Calculations on a Co_i center in 4H-silicon carbide (4H, Q = +1, 2 unpaired e⁻, carrier–phonon scattering omitted, trace/3 of the tensor) with PBEsol (partly with r2SCAN force constants) + T-matrix and Boltzmann transport (remark: the same calculation in r2SCAN missed its lab check on dopants that give free carriers; the defect's scattering is probably a little low; leaves out scattering by the defect's spin or reorientation; rough, as it's largely extrapolated to long waves) yield a phonon thermal conductivity at 300 K and a defect density of 1 × 10²¹ cm⁻³ of 71.0 W/(m·K). Calculations on an Al_i center in beta-gallia (charge state +3, free-carrier scattering neglected, directionally averaged) with r2SCAN + T-matrix and Boltzmann transport (remark: this method missed its lab check on dopants that give free carriers; the defect's scattering is probably a little low) yield a lattice thermal conductivity κL (300 K, 1e17 defects/cm³) of 18.7 W/(m·K), a κ_lat(300 K) at a defect concentration of 1×10¹⁸ cm⁻³ of 18.6 W/(m·K), a kL (300 K, defect conc. 1e19 cm⁻³) of 17.5 W/(m·K), a phononic thermal conductivity at 300 K with 1 × 10²⁰ defects per cubic centimeter of 12.5 W/(m·K) and a phonon thermal conductivity at 300 K and a defect density of 1 × 10²¹ cm⁻³ of 6.25 W/(m·K). With r2SCAN + T-matrix and Boltzmann transport, we obtain for an Ag_In center in indium gallium zinc oxide (R3m) (direction-averaged, ordered cell, neutral charge state, unpaired electrons: 2) (remark: this method missed its lab check; leaves out scattering by the defect's spin or reorientation; the change in the bonds probably reaches beyond the atoms calculated; the real, disordered material conducts heat much less well) a lattice thermal conductivity κL (300 K, 1e17 defects/cm³) of 24.0 W/(m·K), a κ_lat(300 K) at a defect concentration of 1×10¹⁸ cm⁻³ of 24.0 W/(m·K), a kL (300 K, defect conc. 1e19 cm⁻³) of 23.8 W/(m·K), a phononic thermal conductivity at 300 K with 1 × 10²⁰ defects per cubic centimeter of 22.8 W/(m·K) and a phonon thermal conductivity at 300 K and a defect density of 1 × 10²¹ cm⁻³ of 17.9 W/(m·K).